Q: What does r2SCAN, from the optical spectrum give for Zr2GeAs3 (space group P-4m2)?
A: The intraband plasma frequency is 3.96 eV.